DFT results

When a neutral yttrium vacancy defect in rhombohedral Y2Sc4InN7 in R-3m (42-atom simulation cell, with respect to the elemental phases) is calculated with LDA (remark: doubtful: it includes the strain energy of another functional's geometry), the defect formation enthalpy ΔHf is 8.9 eV.
When the (001) surface plane of monoclinic CdGeO3 (cadmium metagermanate) in C2/c (5.3 Å thin film) is calculated with r2SCAN, the surface energy γ is 0.9 J m-2.